Q: What does ωB97X-D3(BJ) give for the post-reaction complex for the gas-phase ligand metathesis Al(C2H5)2Cl + Zn(C2H5)2 → Al(C2H5)3 + Zn(C2H5)Cl (calculated as a singlet)?
A: The ΔS(298 K, 1 bar) relative to separated reactants is -186.7 J/(mol K) and the Hirshfeld fragment charge (first reactant) is -0.17 e.

Q: What does rev-vdW-DF2 give for atomic Cl on PtSi(011), Si termination, axis convention b < a < c, precovered by 5.1 F per nm² (periodic surface cell of 1.58 square nanometres) (remark: this method missed its lab check on clean surfaces; the surface itself rearranges; the layer rearranges into a higher form than its reference, and a lower one may exist)?
A: The adsorbate binding energy (negative = attractive) is -2.84 eV and the coverage-induced change in adsorption energy from the clean surface (positive if weaker) is 0.98 eV.

Task: estimate the r2SCAN on HSE06 geometries result for a F–O defect pair (F_O–O_N) in sinoite (disilicon dinitride oxide) (charge +1, spin 1/2, about C1 symmetry, nucleus: N with 3 Si at 1.71 to 1.75 Å, 1.71 Å from the atom with the most spin) (remark: this charge is never the stable one).
Answer: ¹⁴N NQCC -2.04 MHz and integrated spin magnetization in the atom's Voronoi volume 0.051 electrons

Task: estimate the LDA result for the Σ3 (112)[1-10] symmetric tilt grain boundary in L1₂ Al3Sc with Mn at the Sc site (1.22 solute atoms/nm²).
Answer: magnetic moment of the Mn solute 1.89 μB